Simulation summary

When Y₇Cu₃Te₁₂ in No. 1 is calculated with r2SCAN+rVV10, the magnetic moment is 0.00 μB/atom.
We ran r2SCAN+U on CoAl3O6 in R3 and found that its magnetic moment is 0.00 μB/atom.